First-principles data

Calculations on Sc2OS2 (space group P4/nmm, #129) with rev-vdW-DF2 yield a N(E) within ~0.2 eV of E_F of 0.182 states/eV per atom.
With hybrid DFT (HSE06), we obtain for Cd2GeSiAs4 (space group I-42m) a N(E) within ~0.2 eV of E_F of 0.033 states/eV per atom.
With WC, we obtain for In3GaAs3P (space group P4/mmm) a N(E) within ~0.2 eV of E_F of 0.523 states/eV per atom.
Calculations on Mo2Au (space group I4/mmm, #139) (pressurized to 15 GPa) with DFT (r2SCAN) yield a N(E) within ~0.2 eV of E_F of 0.639 states/eV per atom and an average Fermi velocity of 6.038 10⁵ m/s.
Calculations on Ru2AgCu5 (space group P3m1, #156) with DFT (r2SCAN) (remark: doubtful: the average over energy may be far from the value at the Fermi level itself, and can even change the other way) yield a N(E) within ~0.2 eV of E_F of 0.747 states/eV per atom.
Calculations on Mn3Ge (space group P63/mmc, #194) (uniaxial [1-100] strain of +1.6%) with DFT (r2SCAN) yield a N(E) within ~0.2 eV of E_F of 0.613 states/eV per atom, a spin polarization near E_F of -1.42 % and a highest spin magnetic moment among all atomic sites of 2.396 μB. Experimentally, unstrained Mn3Ge (hexagonal, P63/mmc) has an ordered moment of 2 μB (for Mn, neutron diffraction).
Calculations on InBP2 (space group P3m1) (+1.5% biaxial strain in the (0001) plane, other dimensions held) with SCAN+rVV10 yield a N(E) within ~0.2 eV of E_F of 0.065 states/eV per atom.
With DFT (PBEsol), we obtain for La2Rh4FeBi3 (space group P-4m2, #115) (remark: not the ground state) a N(E) within ~0.2 eV of E_F of 0.686 states/eV per atom, a spin polarization near E_F of -15.92 %, a G_H of 31.48 GPa, an aggregate Young's modulus Y (VRH) of 86.76 GPa, a single-crystal elastic constant C11 of 155.7 GPa and a single-crystal elastic constant C12 of 81.06 GPa.
Calculations on CuAuNiSn2 (space group P3m1, #156) with LAK yield a N(E) within ~0.2 eV of E_F of 0.298 states/eV per atom.
With optB86b-vdW, we obtain for BaCu2Ga (space group R-3m, #166) a N(E) within ~0.2 eV of E_F of 0.540 states/eV per atom and an average Fermi velocity of 5.479 10⁵ m/s.
With SCAN+rVV10, we obtain for MnP-type tungsten phosphide (space group Pnma, #62) a N(E) within ~0.2 eV of E_F of 0.354 states/eV per atom.
Calculations on L12 Pt3Ge with rVV10 yield a N(E) within ~0.2 eV of E_F of 0.421 states/eV per atom, an average Fermi velocity of 3.064 10⁵ m/s, a G_H of 41.13 GPa, an aggregate Young's modulus Y (VRH) of 114.9 GPa, a single-crystal elastic constant C11 of 227.7 GPa and a single-crystal elastic constant C12 of 163.4 GPa.
Calculations on HfNi2Al5 (space group I4/mmm, #139) (-1.5% isotropic strain within the (001) plane) with LDA (VWN) yield a N(E) within ~0.2 eV of E_F of 0.283 states/eV per atom.
With r2SCAN-L, we obtain for Co6PtPd (space group P4/mmm, #123) a N(E) within ~0.2 eV of E_F of 1.000 states/eV per atom, a spin polarization near E_F of -72.01 % and a highest spin magnetic moment among all atomic sites of 1.842 μB.
Calculations on phi-AgIn2 (uniaxial [110] strain of +1.5%) with hybrid DFT (HSE06) yield a N(E) within ~0.2 eV of E_F of 0.327 states/eV per atom.
With MS0, we obtain for Ta2SnS2Se4 (space group P3m1) a N(E) within ~0.2 eV of E_F of 0.523 states/eV per atom.
With DFT (PBEsol), we obtain for WIr2Co (space group Amm2) a N(E) within ~0.2 eV of E_F of 0.667 states/eV per atom, a spin polarization near E_F of 2.47 %, a G_H of 184.3 GPa, an aggregate Young's modulus Y (VRH) of 470.5 GPa, a highest spin magnetic moment among all atomic sites of 0.536 μB and a Voigt-Reuss-Hill Poisson ratio ν_VRH of 0.276.
With DFT (r2SCAN), we obtain for MgPd5Ga2 (space group I4/mmm, #139) a N(E) within ~0.2 eV of E_F of 0.326 states/eV per atom, a G_H of 50.33 GPa, an aggregate Young's modulus Y (VRH) of 135.6 GPa, a single-crystal elastic constant C11 of 205.1 GPa, a single-crystal elastic constant C12 of 107.4 GPa and a single-crystal elastic constant C13 of 131.2 GPa.
With DFT (PBEsol), we obtain for Ba2WInO6 (space group Fm-3m, #225) (lattice parameters set to Ba2WAlO6 values) a N(E) within ~0.2 eV of E_F of 0.690 states/eV per atom, a G_H of 108.3 GPa, an aggregate Young's modulus Y (VRH) of 288.2 GPa, a single-crystal elastic constant C11 of 492.4 GPa, a single-crystal elastic constant C12 of 177.8 GPa and a single-crystal elastic constant C44 of 84.09 GPa.
Calculations on MnS (manganese sulfide) (space group Fm-3m, #225) with DFT (r2SCAN) (remark: not the ground state) yield a N(E) within ~0.2 eV of E_F of 0.135 states/eV per atom, a spin polarization near E_F of 54.99 %, a G_H of 44.41 GPa, an aggregate Young's modulus Y (VRH) of 111.9 GPa, a single-crystal elastic constant C11 of 133.6 GPa and a single-crystal elastic constant C12 of 49.69 GPa. When it is measured, the C11 is 143 GPa (NaCl structure) and the C12 is 74 GPa (NaCl structure).
With hybrid DFT (HSE06), we obtain for TiW2Cu (space group P4mm, #99) a N(E) within ~0.2 eV of E_F of 0.683 states/eV per atom and an average Fermi velocity of 3.498 10⁵ m/s.
Calculations on RaCr2Bi2 (space group I4/mmm, #139) (pressurized to 1.5 GPa) with hybrid DFT (HSE06) yield a N(E) within ~0.2 eV of E_F of 0.324 states/eV per atom and a highest spin magnetic moment among all atomic sites of 3.993 μB.
With DFT (r2SCAN), we obtain for Pd2AuTe6 (space group P-31m, #162) (+1.2% isotropic strain within the (0001) plane) a N(E) within ~0.2 eV of E_F of 0.509 states/eV per atom, an energy difference ΔE with respect to the unstrained lattice of 2.503 meV/atom and a mean biaxial stress (tension positive) of 1.346 GPa.
Calculations on CoCu3Pt4 (space group P4/mmm, #123) with DFT (r2SCAN) yield a N(E) within ~0.2 eV of E_F of 0.704 states/eV per atom, a spin polarization near E_F of -27.55 % and a highest spin magnetic moment among all atomic sites of 2.225 μB.
With DFT (LDA), we obtain for Ir2AgCuAl6 (space group P3m1, #156) (lattice parameters set to Ni2AgCuAl6 values) a N(E) within ~0.2 eV of E_F of 0.251 states/eV per atom.
Calculations on Rh5Ni2 (space group I4/mmm, #139) with v2-sregTM yield a N(E) within ~0.2 eV of E_F of 1.455 states/eV per atom, a spin polarization near E_F of -14.24 % and a highest spin magnetic moment among all atomic sites of 0.568 μB.
Calculations on Ta3Cu5 (space group P4/mmm, #123) (+0.8% isotropic strain within the (001) plane) with DFT (PBEsol) yield a N(E) within ~0.2 eV of E_F of 0.837 states/eV per atom and a mean biaxial stress (tension positive) of 1.511 GPa.
Calculations on Be2Hf (space group P6/mmm, #191) (+2.25% axial strain along [11-20] at fixed cross-section) with DFT (PBEsol) yield a N(E) within ~0.2 eV of E_F of 0.552 states/eV per atom, an average Fermi velocity of 4.800 10⁵ m/s, an energy difference ΔE with respect to the unstrained lattice of 5.075 meV/atom and a σ (uniaxial, tension positive) of 5.638 GPa.
Calculations on Pt2Cu3Ga2 (space group R3m, #160) (lattice parameters set to Pt2Cu3Al2 values) with DFT (PBEsol) yield a N(E) within ~0.2 eV of E_F of 0.402 states/eV per atom.
With hybrid DFT (HSE06), we obtain for ZrNiCuIn (space group F-43m, #216) a N(E) within ~0.2 eV of E_F of 0.263 states/eV per atom and an average Fermi velocity of 5.940 10⁵ m/s.
Calculations on Mo3Ir2Cu3 (space group R32, #155) with r2SCAN-L yield a N(E) within ~0.2 eV of E_F of 0.713 states/eV per atom.
Calculations on Zr2Ru3Ni (space group R-3m, #166) with DFT (r2SCAN) yield a N(E) within ~0.2 eV of E_F of 1.064 states/eV per atom.